We ran PBEsol + non-self-consistent spin-orbit coupling on rescaled r²SCAN geometries on a freestanding nanowire (growth direction [111], diameter 0.42 nm) of AlPt (space group P213, #198) (Al4Pt4 per period, 8 atoms in total) (remark: partly reconstructed from the ideal cut) and found that its smearing-broadened DOS(E_F) for an in-gap Fermi level is 0.0044 states/(eV atom).
We ran r²SCAN on PBEsol geometries on randomly placed interstitial O atoms in NiAl (space group Pm-3m) (6.1 per 100 lattice sites) (remark: not fully relaxed) and found that its Fermi-level DOS per atom is 0.37 states/(eV atom).
We ran PBEsol on rescaled r²SCAN geometries on a freestanding nanowire (growth direction [100], diameter 0.48 nm) of NTi (space group Fm-3m, #225) (Ti4N4 per period, 8 atoms in total) and found that its Fermi-level DOS per atom is 0.399 states/(eV atom).
When chemical (antisite) disorder in CoSi (space group P213, #198) (long-range order parameter 0.50, where 1 is ordered and 0 random, begun with parallel moments) is calculated with LDA on PBEsol geometries (remark: the lattice partly rebuilt itself on relaxing; a cell changed shape, which a film might not allow; not fully relaxed), the Fermi-level DOS per atom is 0.57 states/(eV atom) and the ΔE per atom with respect to the ideal crystal is 0.318 eV atom⁻¹.